Computed values

* thermal ALD of Ru on Ru(0001) from Ru(CO)5, then O2, then H2, doses: 10 Pa for 2 s then 100 Pa for 10 s then 100 Pa for 10 s, with 5 s purges: a mean-field microkinetic model on optB88-vdW//rev-vdW-DF2 (worse than guessing on published processes) (remark: this model missed its lab check; the model has no sink for the precursor's carbon, so any that stays limits growth) lowest temperature of the ALD window (scanned from 50 to 400 °C) 50 °C
* amorphous InGaZnO_x (In/Ga/Zn molar ratio 3/2/1), O atom (bonded to 1 In and 2 Ga at 1.90 to 2.21 Å), defect-free, quenched sample 2: r²SCAN (remark: such values missed their lab check; a learned potential made the glass) quadrupole coupling C_Q of ¹⁷O 6.16 MHz, field-gradient asymmetry η 0.33
* gaseous AuCl3, name: gold trichloride: r²SCAN-D4//ωB97X-D3(BJ) (remark: not checked against measurements) adiabatic ionization energy (the cation is rearranged) 10.13 eV, vertical electron affinity 3.98 eV, adiabatic electron affinity 4.36 eV, anion vertical detachment energy 4.58 eV
* glassy InGaZnO4, O atom (neighbours Ga at 1.88 Å (which has 4 O), Zn at 1.97 Å (4 O), In at 2.06 Å (4 O); 2.78 Å from the defect) at an O vacancy (charge +2; the missing O was bonded to 3 In and 1 Ga; nearest metals Ga at 2.1 Å, In at 2.3 Å, In at 2.4 Å, In at 2.5 Å and Zn at 3.1 Å): LAK ΔSCF on r²SCAN geometries (remark: not checked against measurements; a learned potential made the glass; includes a lasting rearrangement of the glass; without the cell's charged background, about 0.2 eV higher per unit of positive charge) core-level O 1s binding-energy shift (relative to its element's mean in the defect-free film) 0.45 eV
* orthorhombic Sn3Ti2 in Cmce, r2SCAN structure, axes a < c < b: r²SCAN + Boltzmann transport with a constant mean free path (remark: not checked against measurements) transverse orbital magnetoresistance Δρ/ρ (averaged over three axes, with field times mean free path at 100 T nm) 3.3 %, transverse orbital magnetoresistance Δρ/ρ (averaged over three axes, with field times mean free path at 1000 T nm) 83 %, longitudinal orbital magnetoresistance Δρ/ρ (averaged over three axes, with field times mean free path at 100 T nm) 1.8 %, longitudinal orbital magnetoresistance Δρ/ρ (averaged over three axes, with field times mean free path at 1000 T nm) 32 %
* gas-phase dissociative electron attachment e⁻ + SiHMe3 → SiMe3 + H⁻: B2GP-PLYP-D3(BJ)//ωB97X-D3(BJ) (remark: not checked against measurements) thermochemical threshold energy at 0 K 3.41 eV
* SiH3(NMe2) adsorbed on β-Si3N4(0001) with 6.0 NH2 and 6.0 NH per nm², coverage 0.67 per nm², intact: RPA+rSE@PBEsol//r²SCAN+rVV10 (remark: not checked against measurements) adsorption energy (negative if bound) -0.37 eV
* gas-phase reaction MnCp(CO)2(NH3) → MnCp(CO)2 + NH3: ωB97M(2)//PBE0-D3(BJ) (remark: this method missed its lab check; far from the other functionals; a ground state's spin is unsure) bond dissociation enthalpy at 298 K 189.5 kJ/mol
* the fcc Rh(111) / 6 atomic planes of Ta-terminated anti-CdI2-type Ta2N(0001) / fcc Rh(111) junction, listed from the bottom up, matched at 4:3:4 surface cells, strained by up to 0.6%, each crystal's close-packed rows turned from the last one's by 30° then 30°, the two leads aligned: r²SCAN + Landauer transport (remark: this method missed its lab check on sharp joins of pure metals; an idealized interface; it has moments that may be an artifact) specific resistance 1.29 fΩ m², mean electron reflection probability 74.1 %, Landauer conductance per area 0.5742 ×10¹⁵ S/m²
* H-covered Si(001)-2×1 with unrebonded SB steps, reaction PH3(g) + H* → PH2* + H2(g) (exchange with a surface group; the two bonds swap partners) at a surface Si atom at a step's edge, 4.73 nm² cell: ωB97M-V//r²SCAN+rVV10 (remark: not checked against measurements) adsorption energy before reaction (negative if bound) -0.27 eV, reaction energy (from the separated reactants to the separated products) -0.06 eV, reaction energy (from the separated reactants to the adsorbed products, before desorption) -0.12 eV, desorption energy of the gaseous product 0.06 eV
* YAG (Y3Al5O12) in Ia-3d, P on Y's site: DD-RSH-CAM (remark: a further charge may be stable) highest stable charge 2 e, lowest stable charge 0.00 e
* V⁺ + SH + 2e⁻ product channel in the electron ionization of gas-phase V(SH): PBE0-D3(BJ)//ωB97X-D3(BJ) (remark: not checked against measurements) thermochemical threshold energy at 0 K 9.99 eV
* gaseous Cu(acac)(SMe2), name: (acetylacetonato)(dimethyl sulfide)copper: r²SCAN-D4//ωB97X-D3(BJ) (remark: not checked against measurements; the double hybrid and the other functionals disagree) vertical ionization energy 6.83 eV, adiabatic ionization energy 6.39 eV
* amorphous In-Ga-Zn oxide (In:Ga:Zn = 2:1:2), O atom (neighbours Ga at 1.93 Å (which has 4 O), Zn at 1.98 Å (4 O), Zn at 1.99 Å (5 O), In at 2.17 Å (6 O); 2.52 Å from the defect) at an O vacancy (charge 0; the missing O was bonded to 1 In, 1 Ga and 2 Zn; nearest metals Zn at 1.5 Å, Ga at 1.7 Å, In at 1.9 Å, Zn at 2.6 Å and Zn at 3.6 Å), 1 eV broadening, energy scale calibrated to ZnO's measured peak: r²SCAN with a full core hole (remark: not checked against measurements; a learned potential made the glass) peak cross-section of the O K-edge absorption (1st of 3 peaks) 1.08 Mb, peak cross-section of the O K-edge absorption (2nd of 3 peaks) 0.75 Mb, peak cross-section of the O K-edge absorption (3rd of 3 peaks) 0.40 Mb
* 8-formula-unit anatase TiO2 cell containing 1 substitutional La_Ti and 1 interstitial H_i, lowest arrangement found, stress-free, space group P1, the ideal anatase cell's axes a ≤ b: r²SCAN+rVV10 (remark: this method missed its lab check; the cell is polar, so this may be a frozen ferroelectric's response) soft-mode frequency along a 100 cm-1, soft-mode frequency along b 268 cm-1, soft-mode frequency along c 254 cm-1, soft-mode share of the ionic permittivity along a 0.40, soft-mode share of the ionic permittivity along b 0.31, soft-mode share of the ionic permittivity along c 0.21
* aqueous half-reaction [RuO2(H2O)4]²⁺ + 2 e⁻ ⇌ [Ru(OH)4(H2O)2]: LC-ωPBE-D3(BJ)/SMD//B3LYP-D4 with no outer waters and a literature proton hydration energy (remark: the same calculation in ωB97M-V/SMD missed its lab check; the method's mean absolute error on like measurements is 0.44 V) standard reduction potential vs SHE 1.66 V
* B at the Σ7 (321)[-111] symmetric tilt grain boundary in bcc Mo, interstitial, 1.08 solute atoms per nm²: r²SCAN + Landauer transport (remark: this method missed its lab check on pure metals' clean boundaries; may not be converged) specific resistance added to the clean boundary's -0.006 fΩ m², specific resistance 0.761 fΩ m², mean electron reflection probability 47.6 %, Landauer conductance per area 0.6253 ×10¹⁵ S/m²
* Mn solute at the Σ9 (221)[1-10] STGB in fcc Cu, substituting for Cu, 2.61 solute atoms per nm²: LDA + Landauer transport (remark: the same calculation in r2SCAN missed its lab check on pure metals' clean boundaries; the functionals differ widely on the added resistance; what a magnetic solute adds depends strongly on the functional; may not be converged) specific resistance added to the clean boundary's 0.084 fΩ m², specific resistance 0.327 fΩ m², mean electron reflection probability 27.2 %, Landauer conductance per area 0.8313 ×10¹⁵ S/m²
* bare W(110), reaction [C5H14NSi]* + Hf(OtBu)4 → OtBu* + [C5H14NSi]Hf(OtBu)3* (Hf(OtBu)4 = tetrakis(tert-butoxo)hafnium) at a full inhibitor layer of (dimethylamino)trimethylsilane (bound by SiMe3(NMe2) → SiC5H14N* + ½ H2; 2.0 per nm²), 1.48 nm² cell, gas at 10 Pa: transition-state theory on optB88-vdW//r²SCAN+rVV10 (remark: not checked against measurements; from a constrained structure, not a true saddle; with estimated vibrations) log10 of the rate constant of the reaction from the adsorbed state in s⁻¹ (250 °C) -17.6
* In-Zn-O in the amorphous phase (In:Zn at. ratio 5:1), O atom (neighbours In at 2.03 Å (which has 5 O), In at 2.08 Å (6 O), In at 2.13 Å (6 O); H at 2.20 Å; 2.2 Å from the defect) at interstitial H (charge 0; as H on metal; nearest metals In at 2.0 Å, In at 2.1 Å, Zn at 3.1 Å, In at 3.2 Å and In at 3.5 Å): HSE06 on r²SCAN geometries (remark: a learned potential made the glass; the structure isn't a minimum in HSE06; this form is never the stable one in HSE06) isotropic ¹⁷O hyperfine coupling -44.0 MHz, principal ¹⁷O hyperfine value (smallest in size) -10.0 MHz, principal ¹⁷O hyperfine value (middle in size) -11.0 MHz, principal ¹⁷O hyperfine value (largest in size) -112 MHz
* wet chemical oxidation of the In-N bond in InN (cluster model In(OH)2(H2O)-NH2) by aqueous Br2, 3 further explicit waters, etchant at 1 mol/L, multistep oxidation: r²SCAN-D4/SMD//B3LYP-D4 (remark: this method missed its lab check; no saddle was found, so a constrained structure stands in for it; includes the metal's uptake of water; the metal may hold too few waters) Gibbs energy of the first transition state relative to the separated reactants (N-Br forms, 25 °C) 63.7 kJ/mol
* monoclinic Al3N4Y in Cm, N-site B, an ordered alloy, on the 2a site with 2 Al + 2 Y neighbours at a mean 1.99 Å: HSE (remark: a charge may not be stable; the host's gap may be too narrow) transition level above valence band (+2/+1) 2.36 eV, transition level below conduction band (+2/+1) 1.38 eV, transition level above valence band (+1/0) 2.54 eV, transition level below conduction band (+1/0) 1.20 eV
* monoclinic HfO2 in P21/c, Hf-site B, net spin 1 μB at charge 0 and 0 μB at charge -1: DD-r²SCAN (remark: it has rearranged away from the named sites) transition level above valence band (0/-1) 1.33 eV, transition level below conduction band (0/-1) 5.25 eV
* first transition state encountered when aqueous Cl⁻ breaks the Ga-O bond of Ga(OH)2(H2O)-OGa(OH)2(H2O) (a cluster representing Ga2O3), 3 further explicit waters, etchant at 1 mol/L, a path on which the metal first binds the new group; at this point: Ga-Cl forms and H transfer: B3LYP-D4/C-PCM Ga-O distance (bond to the leaving group) 1.950 Å, magnitude of the imaginary frequency 144 cm-1, Ga-Cl distance (forming bond) 2.692 Å, angle between the forming bond and the bond to the leaving group 80 degrees